DFT results

[r²SCAN+rVV10] TiO₂:Sn (rutile, 1 Sn_Ti in 8 f.u.), (110) epi film, biaxial strain 0%, SG C2/m, ideal rutile axes a ≤ b (remark: not checked against measurements): lattice constant a = 4.610 Å, lattice constant b = 4.610 Å, lattice constant c = 2.983 Å, volume per formula unit = 31.69 Å³, largest deviation of a cell angle from 90° = 0.1 degrees
[HSE06] missing O atom with F added, near the boundary of amorphous HfO₂ on amorphous SiO₂, 0.3 Å into the a-HfO₂ from interface 1 (remark: one site in one model; a metastable level; this method missed its lab check): transition level above valence band of amorphous HfO2 (0/-1) = 2.44 eV
[LAK on r²SCAN geometries] amorphous InGaZnO4, O atom (neighbours Ga at 1.93 Å (which has 4 O), In at 2.16 Å (5 O), In at 2.17 Å (6 O), In at 2.34 Å (6 O); 2.5 Å from the defect) at an O vacancy (charge 0; the missing O was bonded to 3 In and 1 Ga; nearest metals In at 1.8 Å, In at 2.0 Å, In at 2.2 Å, Ga at 2.4 Å and Ga at 3.3 Å) (remark: such values missed their lab check; a learned potential made the glass; the sign means little, as η is near 1): quadrupole coupling C_Q of ¹⁷O = 3.08 MHz, field-gradient asymmetry η = 0.98
[HSE06 on r²SCAN geometries] amorphous oxide with a metal composition of In:Ga:Zn = 1:2:1, In atom (bonded to 5 O; 3.40 Å from the defect) at an O vacancy holding two H (charge 0; as two H on metals; the missing O was bonded to 1 Ga and 3 Zn; nearest metals Zn at 1.7 Å, Zn at 1.9 Å, Zn at 1.9 Å, Ga at 2.4 Å and In at 3.5 Å) (remark: such values missed their lab check, which had only other elements; a learned potential made the glass; includes a lasting rearrangement of the glass): quadrupole coupling C_Q of ¹¹⁵In = 107 MHz
[PBEsol] vacancy-compensated N-doped Hf₀.₅Zr₀.₅O₂ (monoclinic, P21/c) with 3.12% N on anion sites and 1.56% vacancies on O sites, 0% biaxial strain relative to the polar phase's (001) plane, lowest-energy orientation for this phase, one Hf₁₆Zr₁₆O₆₁N₂ SQS cell (remark: not checked against measurements): calculated band gap (counting any defect levels) = 3.54 eV
[harmonic transition-state theory on RPBE//rev-vdW-DF2] *CH₂C → *CH₂ + *C on δ-Ni₂Si(100) (Ni-terminated, cell axes b < a < c): log10 of the forward rate constant in s⁻¹ (200 °C) = -4.8, log10 of the forward rate constant in s⁻¹ (300 °C) = -1.7, log10 of the forward rate constant in s⁻¹ (400 °C) = 0.4, log10 of the backward rate constant in s⁻¹ (300 °C, per site at unit coverages) = 8.1
[HSE06] O vacancy near the interface of Hf₀.₅Zr₀.₅O₂ on SiO₂ on Si(001), 1.8 Å into the amorphous Hf0.5Zr0.5O2 from interface 3, the second interface of SiO2 with Hf0.5Zr0.5O2, at a site bonded to 1 Hf + 1 Si, Fermi level at the VBM of Si, against O2 molecules (remark: one site in one model; not converged with the cell's size; a lower structure may be missing; not checked against measurements): formation energy (charge +2) = 6.38 eV
[HSE06 on r²SCAN+rVV10 geometries] zinc blende GaN co-doped with 16.7% Mg and 16.7% Ti on the cation sites, stress-free, Ga₃₂Mg₈Ti₈N₄₈ SQS supercell, one configuration (remark: not checked against measurements): energy relative to the wurtzite phase = 20.4 meV per formula unit